Simulation summary

HISS + one-dimensional multiphonon theory with HSE06 coupling run on m-HfO2, pair made of an oxygen-site vacancy and a nitrogen dopant on an oxygen site (VO–NO), on the O site with 4 Hf neighbours at a mean 2.20 Å and the O site with 4 Hf neighbours at a mean 2.20 Å, net spin 1 μB at charge 0 and 0 μB at charge -1, in a metastable form at charge 0 (remark: such values missed their lab check badly, and real capture can be far faster) finished: direct nonradiative multiphonon electron capture cross section at T = 300 K, initial charge state 0 = 3.8e-17 cm²
HISS + one-dimensional multiphonon theory with HSE06 coupling run on 4H-SiC (space group No. 186), pair made of a carbon-site vacancy and a vanadium dopant on a silicon site, on the hexagonal site of C and the hexagonal site of Si, net spin 2 μB at charge +1 and 1 μB at charge 0 (remark: the spin is unsure; from an extrapolated curve; other routes probably dominate; such values missed their lab check badly, and real capture can be far faster) finished: direct nonradiative multiphonon electron capture cross section at T = 300 K, initial charge state +1 = 2.6e-21 cm²